Q: What does DFT-HSE06 give for As substituting for Te (site 3 of 3) in Pb2SeTe [Pm] (1 in 6) (remark: doubtful)?
A: The ΔE_sub is 1.45 eV.

Q: What does PET-MAD-S 1.6 (machine-learned potential) give for Y substituting for Ca in Ca2RuIr3Si4 [P-4m2] (1 in 8)?
A: The ΔE_sub is -0.92 eV.

Task: estimate the MACE-MPA-0 (machine-learned potential) result for Zn substituting for Cd in MgCd2O3 [Cmc21] (1 in 12).
Answer: ΔE_sub -0.71 eV

Q: What does DFT-PBEsol give for boron replacing germanium (BGe) in alpha-PbO2-type germanium oxide (1 in 8)?
A: The ΔE_sub is 2.08 eV.

Task: estimate the DFT (LDA) result for aluminum replacing boron (AlB) in dicobalt boride [I4/mcm, #140] (1 in 8).
Answer: ΔE_sub 1.74 eV

Task: estimate the MS-PBEl result for Sb substituting for P (site 6 of 7) in In5Al3P7As [R3m] (1 in 28) (remark: doubtful: it includes the strain energy of another functional's geometry).
Answer: ΔE_sub 0.86 eV

Task: estimate the r2SCAN+SOC result for Sc substituting for Nb in Nb2Pd9Bi [P4/mmm] (1 in 4).
Answer: ΔE_sub -2.41 eV

Q: What does DFT-HSE06 give for Se substituting for Te in CuZn2GaTe4 [I-42m] (1 in 20)?
A: The ΔE_sub is -0.34 eV.

Task: estimate the DFT-HSE06 result for aluminum replacing tin (AlSn) in SnAuPd2Sb [P3m1, #156] (1 in 6).
Answer: ΔE_sub -0.87 eV

Q: What does DFT-PBEsol give for aluminum replacing mercury (AlHg) in HgAg2GeTe4 [I-4, #82] (1 in 4)?
A: The ΔE_sub is -0.35 eV.

Q: What does DFT-r2SCAN give for bromine replacing tellurium (BrTe) (next to 2 Hg and 2 Zn) in Zn3HgTe4 [Pmm2, #25] (1 in 16) (remark: doubtful)?
A: The ΔE_sub is 0.26 eV.

Q: What does DFT-r2SCAN give for aluminum replacing cadmium (AlCd) in CdNaK2F6 [I4/m, #87] (1 in 4)?
A: The ΔE_sub is -9.11 eV.

Q: What does DFT (LDA) give for Sr substituting for Ba in LiBa2RuO6 [Fm-3m] (1 in 8) (remark: doubtful: it includes the strain energy of another functional's geometry)?
A: The ΔE_sub is 0.19 eV.

Q: What does DFT-HSE06 give for nickel replacing palladium (NiPd) in Al5PdZr [P4/mmm, #123] (1 in 4)?
A: The ΔE_sub is 0.48 eV.

Task: estimate the optB86b-vdW result for tellurium replacing arsenic (TeAs) in BiAsSe [Pnma, #62] (1 in 8) (remark: doubtful: it includes the strain energy of another functional's geometry).
Answer: ΔE_sub 0.05 eV

Task: estimate the optB88-vdW result for platinum replacing gold (PtAu) in Sn6AuCo [R-3, #148] (1 in 4) (remark: doubtful: it includes the strain energy of another functional's geometry).
Answer: ΔE_sub -0.41 eV

Q: What does DFT-r2SCAN give for K substituting for Sr (13-fold site) in BaSr3Zn2 [P4mm] (1 in 12)?
A: The ΔE_sub is 0.76 eV.

Task: estimate the PET-OMat-S (machine-learned potential) result for chlorine replacing phosphorus (ClP) (6-fold site) in tungsten diphosphide [C2/m, #12] (1 in 24).
Answer: ΔE_sub 1.92 eV

Q: What does DFT-PBEsol give for Pd substituting for Li in KLi2AcBi2 [P-3m1] (1 in 8) (remark: doubtful)?
A: The ΔE_sub is 0.58 eV.

Q: What does PET-OMat-S (machine-learned potential) give for Ni substituting for Ag (site 3 of 5) in Ag5In3 [P3m1] (1 in 20)?
A: The ΔE_sub is 1.00 eV.

Task: estimate the DFT-r2SCAN result for Mg substituting for Pb in β-PbO2 [P42/mnm] (1 in 8).
Answer: ΔE_sub -0.03 eV

Task: estimate the DFT (LDA) result for arsenic replacing selenium (AsSe) (site 3 of 4) in Ga8Te3Se4S [P1, #1] (1 in 8) (remark: doubtful: it includes the strain energy of another functional's geometry).
Answer: ΔE_sub 1.25 eV

Task: estimate the MACE-MPA-0 (machine-learned potential) result for indium replacing zinc (InZn) in Zn2RuSc2 [I4/mmm, #139] (1 in 10).
Answer: ΔE_sub 0.23 eV

Q: What does MS-PBEl give for vanadium replacing titanium in titanium(II) sulfide [P63/mmc, #194] (1 in 18) (remark: doubtful: it includes the strain energy of another functional's geometry)?
A: The ΔE_sub is 1.16 eV.

Q: What does DFT (LDA) give for S substituting for Cl (4-fold site) in Rb2AgBiCl6 [I4/m] (1 in 18)?
A: The ΔE_sub is 2.17 eV.

Task: estimate the r2SCAN+rVV10 result for potassium replacing barium (KBa) (10-fold site) in barium iridium trioxide [C2/c, #15] (1 in 6).
Answer: ΔE_sub 3.26 eV

Task: estimate the DFT-r2SCAN result for aluminum replacing boron (AlB) in Pt3B [P2221, #17] (1 in 8).
Answer: ΔE_sub 0.02 eV

Q: What does DFT-r2SCAN give for vanadium replacing titanium in InTiSc2O [P4/mmm, #123] (1 in 6)?
A: The ΔE_sub is 0.48 eV.

Q: What does PET-MAD-S 1.6 (machine-learned potential) give for niobium replacing hafnium (NbHf) in Ag2TiHf [P4mm, #99] (1 in 8)?
A: The ΔE_sub is 0.46 eV.

Q: What does DFT-PBEsol give for bismuth replacing titanium (BiTi) in LiNbO3-type zinc metatitanate (1 in 8)?
A: The ΔE_sub is 7.22 eV.

Task: estimate the DFT (LDA) result for niobium replacing aluminum (NbAl) in B2 AlPd (1 in 16) (remark: doubtful: it includes the strain energy of another functional's geometry).
Answer: ΔE_sub 2.41 eV

Task: estimate the DFT-HSE06 result for cobalt replacing iron (CoFe) in FeZr5Sb3 [P63/mcm, #193] (1 in 4) (remark: doubtful).
Answer: ΔE_sub -0.68 eV